Calculated properties

We ran HSE06 on Te vacancy in Bi4Te3S3 in R3m (site 3a at 0 0 0.19) (remark: further charges may be stable) and found that its (2+/+) level relative to the valence band maximum is 0.73 eV, its (2+/+) level's depth below the conduction band minimum is 0.00 eV, its (+/0) level relative to the valence band maximum is 0.73 eV and its (+/0) level's depth below the conduction band minimum is 0.00 eV.